Compound; Symmetry; Case; Functional; Remark; Result
amorphous Ga-Zn oxide (Ga:Zn = 1:2); -; "Ga atom (bonded to 4 O; 3.61 Å from the defect) at an O vacancy with one H 3.8 Å away (charge -1; as H on metal; the missing O was bonded to 2 Ga and 1 Zn; the metals nearest to the vacant site are Zn at 1.7 Å, Ga at 1.8 Å, Zn at 2.1 Å, Zn at 2.4 Å and Zn at 2.8 Å)"; r2SCAN meta-GGA; "such values missed their lab check; a learned potential made the glass; metals trap two of the electrons, and in HSE06 such forms are almost never as stable as charge +1"; "⁷¹Ga quadrupole coupling C_Q (eQV_zz/h) -11.4 MHz; quadrupolar asymmetry parameter ηQ 0.81"
amorphous ternary oxide containing indium and zinc in a mole ratio of 2 to 1; -; O atom (bonded to 4 In at 2.11 to 2.30 Å), pristine structure from quench run 3; HSE06 on r2SCAN geometries; "such values missed their lab check; a learned potential made the glass"; ¹⁷O C_Q 2.02 MHz
dissociation of adsorbed CCCHC(C)O into adsorbed CHCC and CCO on Al/Cu-terminated η2-CuAl(001) (axis setting b < c < a); -; -; harmonic transition-state theory on r2SCAN+rVV10//rev-vdW-DF2; "the same calculation in rev-vdW-DF2 missed its lab check on barriers; a much lower path may exist"; log10 of the backward rate constant in site⁻¹ s⁻¹ at 300 °C and unit coverages 7.6
single extra Mg atom in B- and P-containing silicate glass (BPSG) with 3 B and 2 P per 14 Si; -; lowest-energy site per supercell, averaged over supercells; r2SCAN meta-GGA; "not checked against measurements; the glass is a bond-switching model"; (+2/0) level relative to the valence band maximum 2.69 eV
amorphous ternary oxide containing indium and gallium in a mole ratio of 2 to 1; -; "O atom (bonded to 2 In and 1 Ga; to 3 In and 1 Ga without the defect; 2.70 Å from the defect) at two interstitial H from a split H2 (charge 0; as one H on metal and a hydroxyl; the metals nearest to either H are In at 1.7 Å, Ga at 2.5 Å, In at 2.7 Å, In at 2.8 Å and In at 3.0 Å)"; r2SCAN meta-GGA; "such values missed their lab check; a learned potential made the glass"; "¹⁷O C_Q 3.48 MHz; quadrupolar asymmetry parameter ηQ 0.54"
PtAl2; Fm-3m; interstitial S, S takes a site of Pt and pushes that atom out, under 1 bar of S2, if no compound forms; RPBE on rescaled r2SCAN geometries; "not checked against measurements; the lowest interstitial has a host atom off its site, which may take a high barrier to reach; in the undisturbed crystal it would dissolve less, bind to vacancies much more strongly and perhaps move faster"; log10 of the equilibrium concentration of dissolved S in atoms per host atom at 800 °C -2.4
monoclinic gallia; -; substitutional germanium impurity at the gallium site complexed with a substitutional magnesium impurity at the gallium site, charge 0, on the Ga site with 4 O at 1.84 to 1.87 Å and the Ga site with 6 O at 1.94 to 2.07 Å, atom: Mg with 6 O at 1.98 to 2.12 Å, part of the defect; HSE06 ΔSCF on r2SCAN geometries; "such values missed their lab check, which had only other elements; the frozen core may make Mg's shifts 10 to 20% too large"; ΔEB(Mg 2p) relative to Mg_Ga (q = -1) 0.45 eV
F on O's site in amorphous In-Ga-Zn oxide (In:Ga:Zn = 10:1:1); -; at an O site originally bonded to Ga at 1.83 Å, Zn at 1.94 Å, In at 2.13 Å, Fermi level at the conduction band minimum, against ½F2 and ½O2; HSE06 hybrid DFT; "a learned potential made the glass; not checked against measurements; one site in one model; may include the glass's own relaxation; includes a lasting rearrangement of the glass"; formation energy at charge +1 -1.96 eV
amorphous Al2O3 layer on beta-Ga2O3(-201); -; "Al atom (bonded to 3 O at 1.79 to 1.93 Å; 1.7 Å from the defect's centre; 2.5 Å into the amorphous Al2O3 from the interface) at an O vacancy (charge 0; 1.9 Å into the amorphous Al2O3 from the interface) in a stack"; PBEsol ΔSCF on HSE06 geometries; "atoms' shifts narrowly missed their lab check; one small model of the interface; the glass has partly ordered; the frozen core made Al's shifts 12% off in test molecules"; "EB − ⟨EB⟩ for Al 2p (average taken inside the amorphous Al2O3 without the defect) -0.62 eV; initial-state Al 2p CLS vs. the mean line of the defect-free a-Al2O3 interior 0.15 eV; total minus initial-state Al 2p BE shift, both measured from the mean line inside the amorphous Al2O3 with the defect absent -0.77 eV"
amorphous HfO2 bearing 6.7 OH groups per square nanometer; -; "surface Hf atom (bonded to 6 O, and to Cl of the adsorbate; 3.1 Å below the adsorbate-free surface's top heavy atom) beside intact adsorbed InCl3, at a coverage of 0.84/nm²"; r2SCAN+rVV10; one small patch, and a learned potential made the glass; "Hf-O bond length (min) 2.03 Å; maximum Hf–O bond length 2.23 Å; surface–adsorbate Hf–Cl bond length 2.67 Å"
bare Ge(100), with buckled dimers (p(2×2)); -; "C atom (bonded to N and 2 C; one of 2 alike) of intact adsorbed benzotriazole, coverage 0.78 per nm²"; r2SCAN ΔSCF on r2SCAN+rVV10 geometries; not checked against measurements; initial-state part of the C 1s shift (relative to C bonded to N and 2 C in gaseous benzotriazole, a mean over 2 such atoms) 1.61 eV
beta-trisilicon tetranitride; P6_3/m; substitutional oxygen impurity at the nitrogen site complexed with an interstitial oxygen atom, N site surrounded by 3 Si atoms averaging 1.74 Å away, m_tot(q = -2) = 1 μB, m_tot(q = -3) = 0 μB; HSE06 hybrid DFT; one charge is never the lowest (negative U); "(-2/-3) level relative to the valence band maximum 4.63 eV; (-2/-3) level's depth below the conduction band minimum 1.14 eV"